Computed values

compound  symmetry  case  functional  remark  static dielectric constant ε0
AlBaGeH  P3m1  +0.5% uniaxial strain along [0001]  PBEsol  doubtful  20